DFT results

HfZr<sub>4</sub>Ag (P4/mmm), neutral Zr-site vacancy (VZr) (next to 4 Ag and 8 Zr), 24-atom host supercell
functional: GGA-PBEsol
density of states within about 0.4 eV of the Fermi level: 1.141 states/eV per atom

NbSiSe (P4/nmm), neutral Se-site vacancy (VSe), 48-atom host supercell
functional: HSEsol
density of states within about 0.4 eV of the Fermi level: 0.339 states/eV per atom

WTiSn2S8 (C2/m), neutral S interstitial, 24-atom cell
functional: r²SCAN
remark: doubtful: the cell's symmetry or starting geometry may have kept it from a lower structure
density of states within about 0.4 eV of the Fermi level: 0.377 states/eV per atom

Po (Pm-3m)
functional: r2SCAN+SOC
density of states within about 0.4 eV of the Fermi level: 0.592 states/eV per atom

HfPtTe<sub>4</sub> (P-3m1), neutral Pt-site vacancy (VPt), 24-atom host supercell
functional: rVV10
density of states within about 0.4 eV of the Fermi level: 0.432 states/eV per atom

LuAuAl (P31m)
functional: r²SCAN
density of states within about 0.4 eV of the Fermi level: 0.459 states/eV per atom

Ti3Sn (Pm-3m), Ca substituting for Sn, 1 in 8
functional: r2SCAN+SOC
density of states within about 0.4 eV of the Fermi level: 1.287 states/eV per atom

Sc<sub>8</sub>SiAs<sub>3</sub>Te<sub>4</sub> (R-3m), I-for-Te substitution (ITe) (site 1 of 2), on 1 of 8 sublattice sites
functional: r2SCAN+SOC
density of states within about 0.4 eV of the Fermi level: 0.435 states/eV per atom